diamond cubic Si (space group Fd-3m), C on Si's site next to N on Si's site, charge 0, spin 1/2, about C3v symmetry, nucleus: Si with 4 Si at 2.35 to 2.36 Å, 5.54 Å from the atom with the most spin, mean of 3 alike by r2SCAN on HSE06 geometries (remark: sensitive to the k-mesh) → spin-up minus spin-down electron count in the atom's Voronoi cell 0.012 electrons